Simulation summary

diamond cubic Si (Fd-3m), Ge on Si's site next to a vacancy of Si, charge +1, spin 1/2, about Cs symmetry, nucleus: Si with 3 Si at 2.34 to 2.37 Å, 3.86 Å from the atom with the most spin, mean of 2 alike by r2SCAN on HSE06 geometries (remark: sensitive to the k-mesh) => site spin magnetisation (Voronoi-cell integration) 0.019 electrons
HfZrO4 (Pc), interstitial H next to interstitial O, polar orthorhombic phase, Hf and Zr in alternate (001) planes, charge 0, spin 1/2, about C1 symmetry, nucleus: Hf with 8 O at 2.10 to 2.64 Å, 2.13 Å from the atom with the most spin by DD-PBE0 on HSE06 geometries (remark: this charge is never the stable one) => site spin magnetisation (Voronoi-cell integration) -0.001 electrons
beta-trisilicon tetranitride, carbon-oxygen pair ($\mathrm{C_{Si}}$–$\mathrm{O_{i}}$), charge -1, spin 1/2, about C1 symmetry, nucleus: Si with 4 N at 1.71 to 1.74 Å, 1.71 Å from the atom with the most spin by PBEsol on HSE06 geometries (remark: this charge is never the stable one) => site spin magnetisation (Voronoi-cell integration) 0.014 electrons
m-hafnium(IV) oxide, indium-vacancy pair ($\mathrm{In_{Hf}}$–$\mathrm{V_{O}}$), charge -2, spin 1/2, on the O site with 3 Hf at a mean 2.08 Å, about C1 symmetry, nucleus: Hf with 7 O at 2.08 to 2.23 Å, 3.33 Å from the atom with the most spin by PBEsol on HSE06 geometries => site spin magnetisation (Voronoi-cell integration) 0.097 electrons
α-quartz silicon(IV) oxide (P3$_2$21), boron-boron pair ($\mathrm{B_{Si}}$–$\mathrm{B_{Si}}$), charge -1, spin 1/2, about C1 symmetry, nucleus: Si with 4 O at 1.59 to 1.63 Å, 3.42 Å from the atom with the most spin by PBEsol on HSE06 geometries => site spin magnetisation (Voronoi-cell integration) 0.001 electrons
alpha-aluminum(III) oxide (R$\bar{3}$c), carbon-nitrogen pair ($\mathrm{C_{Al}}$–$\mathrm{N_{O}}$), charge -1, spin 1/2, about C1 symmetry, nucleus: Al with 5 O at 1.87 to 1.99 Å and 1 N at 2.01 Å, 2.87 Å from the atom with the most spin by HSE (remark: this charge is never the stable one) => site spin magnetisation (Voronoi-cell integration) 0.013 electrons, l = 0 projected spin population in the atom's PAW sphere 0.004 electrons, spin-up minus spin-down p occupation in the atom's PAW sphere 0.006 electrons, d-projected spin magnetization within the atom's PAW sphere 0.002 electrons
sinoite (disilicon dinitride oxide), boron-vacancy pair ($\mathrm{B_{Si}}$–$\mathrm{V_{N}}$), charge -1, spin 1/2, about C1 symmetry, nucleus: Si with 1 O at 1.68 Å, 2 N at 1.81 to 1.83 Å and 1 Si at 2.48 Å, 2.92 Å from the atom with the most spin by r2SCAN on HSE06 geometries (remark: this charge is never the stable one) => site spin magnetisation (Voronoi-cell integration) 0.233 electrons
monoclinic indium gallium zinc oxide (InGaZnO$_4$) (P2/m), hafnium-vacancy pair ($\mathrm{Hf_{In}}$–$\mathrm{V_{In}}$), Ga and Zn ordered in rows, charge -1, spin 1/2, on the In site with 6 O at a mean 2.19 Å and the In site with 6 O at a mean 2.19 Å, about C1 symmetry, nucleus: Hf with 6 O at 1.96 to 2.25 Å, part of the defect, 5.24 Å from the atom with the most spin by r2SCAN on HSE06 geometries => site spin magnetisation (Voronoi-cell integration) 0.000 electrons
4H-SiC (P63mc), N on C's site next to a vacancy of Si, 4H polytype, charge -2, spin 1/2, on the hexagonal site of C and the quasi-cubic site of Si, about C1 symmetry, nucleus: Si with 4 C at 1.83 to 1.90 Å, 1.83 Å from the atom with the most spin, the lower in isotropic coupling's size of 2 such by HSE => site spin magnetisation (Voronoi-cell integration) 0.009 electrons, l = 0 projected spin population in the atom's PAW sphere -0.004 electrons, spin-up minus spin-down p occupation in the atom's PAW sphere -0.008 electrons, d-projected spin magnetization within the atom's PAW sphere 0.011 electrons
zinc-blende SiGe (F-43m), vacancy of Ge, an ordered alloy, charge -3, spin 1/2, about C2v symmetry, nucleus: Ge with 4 Si at 2.41 to 2.56 Å, 2.56 Å from the atom with the most spin, mean of 2 alike by HSE (remark: a lower, rearranged state exists; the state is in doubt) => site spin magnetisation (Voronoi-cell integration) 0.079 electrons, l = 0 projected spin population in the atom's PAW sphere 0.015 electrons, spin-up minus spin-down p occupation in the atom's PAW sphere 0.031 electrons, d-projected spin magnetization within the atom's PAW sphere 0.002 electrons
cubic gallium monoarsenide, vacancy-hydrogen pair ($\mathrm{V_{As}}$–$\mathrm{H_{i}}$), charge +1, spin 1/2, about Cs symmetry, nucleus: Ga with 1 H at 1.60 Å and 3 As at 2.45 to 2.46 Å, 3.94 Å from the atom with the most spin by DD-PBE0 on HSE06 geometries (remark: this charge is never the stable one) => site spin magnetisation (Voronoi-cell integration) 0.029 electrons
tetragonal hafnium(IV) silicate (HfSiO$_4$) (I4$_1$/amd), vacancy on the hafnium sublattice ($\mathrm{V_{Hf}}$), charge +1, spin 1/2, about C1 symmetry, nucleus: Si with 4 O at 1.62 to 1.63 Å, 3.43 Å from the atom with the most spin by HSE (remark: the state is in doubt) => site spin magnetisation (Voronoi-cell integration) -0.001 electrons